First-principles data

Y4NiAl3 [P4/mmm] was studied in DFT (r2SCAN), where its Y 4d partial density of states at the Fermi level per eV per Y atom equals 0.37, its Ni 3d partial density of states at the Fermi level per eV per Ni atom equals 0.39 and its Al 3p partial density of states at the Fermi level per eV per Al atom equals 0.18.
Within DFT (r2SCAN), YCo2Ga5 [Immm] is found to have an Y 4d partial density of states at the Fermi level per eV per Y atom of 0.39, a Co 3d partial density of states at the Fermi level per eV per Co atom of 0.98, a Ga 4s partial density of states at the Fermi level per eV per Ga atom of 0.027 and a Ga 4p partial density of states at the Fermi level per eV per Ga atom of 0.23.
Within r2SCAN+U, Ce2PuO4Te [P4/mmm] is found to have a Ce 5d partial density of states at the Fermi level per eV per Ce atom of 0.026, a Ce 4f partial density of states at the Fermi level per eV per Ce atom of 0.54, a Pu 6d partial density of states at the Fermi level per eV per Pu atom of 0.011, a Pu 5f partial density of states at the Fermi level per eV per Pu atom of 1.42, an O 2p partial density of states at the Fermi level per eV per O atom of 0.039 and a Te 5s partial density of states at the Fermi level per eV per Te atom of 0.002.
Ca3Pd3In [Cmcm] was studied in DFT (r2SCAN), where its Ca 3d partial density of states at the Fermi level per eV per Ca atom equals 0.30, its Pd 4d partial density of states at the Fermi level per eV per Pd atom equals 0.17, its In 5s partial density of states at the Fermi level per eV per In atom equals 0.067 and its In 5p partial density of states at the Fermi level per eV per In atom equals 0.73.
Within DFT (r2SCAN), Ba7Sn3N2 [Cmmm] is found to have a Ba 5d partial density of states at the Fermi level per eV per Ba atom of 0.058, a Sn 5s partial density of states at the Fermi level per eV per Sn atom of 0.019, a Sn 5p partial density of states at the Fermi level per eV per Sn atom of 0.21 and a N 2p partial density of states at the Fermi level per eV per N atom of 0.053.
Within DFT (r2SCAN), HfAgSi [P-6m2] is found to have a Hf 5d partial density of states at the Fermi level per eV per Hf atom of 0.98, an Ag 4d partial density of states at the Fermi level per eV per Ag atom of 0.12 and a Si 3p partial density of states at the Fermi level per eV per Si atom of 0.18.
VMn2Al3 [P4mm] was studied in DFT (r2SCAN), where its V 3d partial density of states at the Fermi level per eV per V atom equals 0.45, its Mn 3d partial density of states at the Fermi level per eV per Mn atom equals 0.49 and its Al 3p partial density of states at the Fermi level per eV per Al atom equals 0.18.
Within r2SCAN+rVV10, Au3Bi4 [C2/m] is found to have an Au 5d partial density of states at the Fermi level per eV per Au atom of 0.095, a Bi 6s partial density of states at the Fermi level per eV per Bi atom of 0.029 and a Bi 6p partial density of states at the Fermi level per eV per Bi atom of 0.59.